Simulation summary

Crystal, Space group, Theory, Remark, Energy relative to the composition-weighted average of Pt₃Au₂Ag and Pd₃Au₂Ag in their Amm2 forms [meV/atom]
Ag1 Au2 Pd1 Pt2, Amm2, TPSS, doubtful: it includes the strain energy of another functional's geometry, 6.889